Computed values

When diffusion of the Ti self-interstitial along the coincidence interface of C54 TiSi2(001) with bcc Ta(110) (matched at 6:15 surface cells, rotated by 10.7°, Ta strained by 1.6% and 0.2%, with a the shortest axis and c the longest) is calculated with DFT-r2SCAN (remark: this method missed its lab check; an idealized interface; a path might leave an antisite behind), the migration barrier in the easiest direction minus the bulk's, plus the segregation energy is -1.33 eV. When diffusion of the Si self-interstitial along the (103)[010] symmetric tilt grain boundary in C11b MoSi2 is calculated with DFT-PBEsol (remark: not checked against measurements), the migration barrier in the easiest direction minus the bulk's, plus the segregation energy is -0.14 eV.